DFT results

formula, space group, functional, result
monoclinic Ba2C, #12, DFT (r2SCAN), ρ 3.99 g/cc; cohesion energy 3.42 eV/atom; DOS(E_F) 0.507 per eV per atom
hexagonal MgCr2ZrTe5, #186, r2SCAN+rVV10, ρ 6.10 g/cc; E_hull (compound itself excluded from the hull) 85 meV per atom; cohesion energy 3.76 eV/atom; DOS(E_F) 0.48 per eV per atom
triclinic ScHf(CN2)2N, #2, r2SCAN+rVV10, ρ 4.49 g/cc; E_hull (compound itself excluded from the hull) 4 meV per atom; cohesion energy 6.65 eV/atom
tetragonal Nb3V2Ge, #131, DFT (r2SCAN), ρ 7.81 g/cc; E_hull (compound itself excluded from the hull) 98 meV per atom; cohesion energy 5.61 eV/atom; DOS(E_F) 1.07 per eV per atom
tetragonal ScAsO4, #109, DFT (r2SCAN), ρ 4.79 g/cc; E_hull (compound itself excluded from the hull) 182 meV per atom; cohesion energy 5.33 eV/atom
trigonal Ag2CoGe2Te5, #147, r2SCAN+rVV10, ρ 7.02 g/cc; E_hull (compound itself excluded from the hull) 97 meV per atom; cohesion energy 3.21 eV/atom; DOS(E_F) 0.33 per eV per atom
orthorhombic LaPd6Si3, #62, DFT (r2SCAN), ρ 8.76 g/cc; E_hull (compound itself excluded from the hull) 19 meV per atom; cohesion energy 5.05 eV/atom; DOS(E_F) 0.44 per eV per atom
orthorhombic Mo2O3, #70, r2SCAN+U, ρ 6.15 g/cc; E_hull (compound itself excluded from the hull) 102 meV per atom
spinel MgSc2Se4, Fd-3m, r2SCAN+rVV10, ρ 4.14 g/cc; E_hull (compound itself excluded from the hull) 1 meV per atom; cohesion energy 4.84 eV/atom
NiPd2O5, P-3, r2SCAN+U+rVV10, ρ 7.11 g/cc; E_hull (compound itself excluded from the hull) 33 meV per atom
orthorhombic Al(NO3)2F, #43, r2SCAN+rVV10, ρ 2.45 g/cc; E_hull (compound itself excluded from the hull) 0 meV per atom; cohesion energy 4.36 eV/atom
orthorhombic YBO3, #62, DFT (r2SCAN), ρ 3.68 g/cc; E_hull (compound itself excluded from the hull) 441 meV per atom; cohesion energy 6.70 eV/atom